We ran r2SCAN+rVV10 on a substrate-free HfO2 film 8 cation layers thick, cut parallel to the (100) plane of the cubic Fm-3m crystal (bare, held to its symmetry) (remark: not checked against measurements; keeps its phase only while its symmetry is held) and found that its γ_surf (mean of both faces) is 2.98 J/m², its E − E(bulk monoclinic P21/c) is 793.1 meV per cation, its relative energy (vs. this slab's lowest-energy structure found) is 312 meV per cation and its magnitude of the vacuum-level offset between the two faces is 0.00 eV. When acac(ads) + CH3CH2OH(ads) → Hacac(ads) + CH3CH2O(ads) on Rh(111) (Hacac: acetylacetone (enol), acac: acetylacetonate) is calculated with rev-vdW-DF2 (remark: not checked against measurements), the ΔE_r (each adsorbed species calculated separately) is -0.13 eV. When ilmenite-structured PrScO3 (stress-free) is calculated with LDA (remark: not checked against measurements; the ilmenite-type cell's phonons weren't tested), the energy difference ΔE relative to the perovskite structure is 712.4 meV per formula unit. We ran r2SCAN+rVV10 on the ligand transfer F* + AlCl(CH3)2 → CH3* + AlFCl(CH3), which hands CH3 to a top Zn atom (originally bonded to 4 F and 1 O) on fluorinated w-ZnO(10-10) (11.9 F/nm²) (1.34 nm² cell) (remark: not checked against measurements; the surface is metastable, as it has a lower form) and found that its ΔE_ads before reaction (negative if bound) is -2.04 eV, its ΔE (separated reactants → separated products) is -0.37 eV, its ΔE from separated reactants to adsorbed products, prior to desorption is -2.39 eV, its desorption energy of the volatile product is 2.01 eV and its energy of the separated products relative to the separated reactants, in the most stable surface configuration found is -0.55 eV. We ran DD-RSH-CAM on a tungsten substitutional on gallium (WGa) in GaAl7N8 (Cm) (an ordered alloy) and found that its E_ZPL (electron capture, initial charge +2) is 3.36 eV, its Franck–Condon shift for electron capture at charge +2 is 0.81 eV, its ⟨ħω⟩ (e⁻ capture, initial q = +2) is 97 meV, its lower limit of the Huang-Rhys parameter for electron capture at q = +2 is 8.4, its classical energy barrier to non-radiative electron capture by the defect in charge state +2 is 1.99 eV and its luminescence peak if a centre of charge +2 captures an electron radiatively is 2.55 eV. When HfCl4 adsorbed on a full inhibitor layer of HCOOH (bound by HCOOH → CHO2* + ½ H2; 6.7 per nm²), less one molecule per cell, on bare Cu(111) (1.48 nm² cell, gas at 10 Pa) is calculated with transition-state theory on r2SCAN+rVV10 (remark: not checked against measurements; with estimated vibrations), the log₁₀ of the equilibrium fractional surface coverage of the undissociated molecule at 250 °C, reactions excluded is 0.0. When Mg (I4/mmm) (r2SCAN structure) is calculated with HSE06 (remark: in the main functional it relaxed into a higher symmetry; the lattice has imaginary phonons at 295 K in one or more functionals), the ρλ along the a axis at constant λ is 7.82 ×10⁻¹⁶ Ω m², the resistivity–mean free path product for transport along c, constant-λ approximation is 7.84 ×10⁻¹⁶ Ω m² and the ρλ product (constant mean free path, from the direction-averaged conductivity) is 7.83 ×10⁻¹⁶ Ω m². When CsCl-type NiBe is calculated with RPBE (remark: the lattice has imaginary phonons at 295 K in one or more functionals), the cell parameter a is 2.6335 angstrom. Experiment gives NiBe (Pm-3m) a = 2.616 Å (CsCl type). We ran PBE0-D3(BJ)//ωB97X-D3(BJ) on the gas-phase ligand-exchange reaction WF6 + BCl3 → WClF5 + BCl2F (remark: not checked against measurements) and found that its enthalpy of the singlet transition state for step 1 of 2 relative to the separated reactants at 298 K is 81.8 kJ/mol. When ilmenite-type YAlO3 (stress-free, space group R-3) is calculated with HSE06 on r2SCAN+rVV10 geometries (remark: not checked against measurements; the ilmenite-type cell's phonons weren't tested), the calculated band-gap energy is 6.57 eV. When an O atom (neighbours Ga at 1.82 Å (which has 4 O), Ga at 1.89 Å (4 O), In at 2.24 Å (6 O); 1.53 Å from the defect) at an O vacancy (charge +2; the missing O was bonded to 2 Ga and 1 Zn; nearest metals Ga at 1.9 Å, Ga at 2.0 Å, Zn at 2.7 Å, Zn at 2.8 Å and Zn at 3.2 Å) in non-crystalline InGaZnO4 formed by cooling at 3 kelvin per picosecond is calculated with LAK with a full core hole on r2SCAN geometries (remark: such values missed their lab check; a learned potential made the glass), the ΔE_onset (O K-edge XAS, relative to the same atom without the defect) is 1.13 eV and the O K-edge XAS spectral centroid relative to that of the same atom in the absence of the defect is 0.20 eV. When the reaction Hf(NMe2)4 → Hf(NMe2)3* + NMe2* (Hf(NMe2)4 = tetrakis(dimethylamido)hafnium) at a full inhibitor layer of thiophene (bound by thiophene → C4H4S*; 2.7 per nm²) on bare W(110) (1.48 nm² cell, gas at 10 Pa) is calculated with transition-state theory on rev-vdW-DF2//r2SCAN+rVV10 (remark: not checked against measurements; other bonds change too; the product can fall back, so it assumes a further step that takes 1 s; with estimated vibrations), the log10 of the net rate per site in s⁻¹ at 150 °C, for this reaction in the absence of competing ones is -16.4, the log10 of the net rate per site in s⁻¹ at 250 °C, for this reaction in the absence of competing ones is -14.6 and the log10 of the net rate per site in s⁻¹ at 350 °C, for this reaction in the absence of competing ones is -14.2. When an In atom (bonded to 6 O; to 4 O without the defect; 3.04 Å from the defect) at interstitial H (charge -1; as a hydroxyl; nearest metals Zn at 2.3 Å, In at 2.6 Å, In at 2.7 Å, In at 3.0 Å and In at 3.0 Å) in amorphous In-Ga-Zn oxide (In:Ga:Zn = 2:1:1) is calculated with HSE06 on r2SCAN geometries (remark: such values missed their lab check, which had only other elements; a learned potential made the glass; it may ionize in a larger cell; metals trap two of the electrons, and in HSE06 such forms are almost never as stable as charge +1), the ¹¹⁵In quadrupolar coupling constant C_Q is -186 MHz. When bis(cyclopentadienyl)ruthenium adsorbed on a full inhibitor layer of butylphosphonic acid (bound by BuPO3H2 + OH* → PC4H10O3* + H2O; 3.4 per nm²) on amorphous SiO2 with 4.1 OH per 100 Å² of surface (1.45 nm² cell) is calculated with r2SCAN+rVV10 (remark: one patch of a glass that a learned potential made; the slab has a lower form), the minimum H(molecule)–O(inhibitor) distance is 2.37 angstrom, the z(Ru, precursor) − z(top heavy atom, undisturbed layer) is -0.5 angstrom and the q_Bader of the adsorbed molecule is 0.02 e. When the reaction Si-H + CH3OH → Si-OCH3 + H2 of one molecule with one Si-H bond in hydrogenated amorphous silicon nitride (SiN:H) with 20% H (modelled as Si44N62H26) (at one 1.48 Å bond picked as typical, with the attacked Si bonded to 1 H and 3 N, and the leaving H to 1 Si, before the molecule comes) is calculated with r2SCAN+rVV10 (remark: the glass is a bond-switching model), the partial charge of the attacked silicon from Bader analysis is 2.97 e and the Bader effective charge of the departing H atom is -0.68 e. When W80P20 as a non-crystalline solid (melt-quenched) is calculated with PBEsol (remark: a learned potential made the glass), the g(E_F) is 0.65 states/(eV atom).